DFT results

bixbyite indium sesquioxide (#206), Ga_{In}, charge +1, spin 1/2, on the In site with 6 O at a mean 2.18 Å, about C1 symmetry, nucleus: In with 6 O at 2.12 to 2.23 Å, 2.23 Å from the atom with the most spin by r2SCAN on HSE06 geometries -> quadrupole coupling eQVzz/h of ¹¹⁵In -105 MHz, net spin on the atom (in its Voronoi cell) -0.008 electrons
IGZO (#10), Vac_{Zn}–Al_{Zn} center, Ga and Zn ordered in rows, charge 0, spin 1/2, about C1 symmetry, nucleus: In with 6 O at 2.10 to 2.28 Å, 4.62 Å from the atom with the most spin by PBEsol on HSE06 geometries (remark: this charge is never the stable one) -> quadrupole coupling eQVzz/h of ¹¹⁵In 210 MHz, net spin on the atom (in its Voronoi cell) 0.000 electrons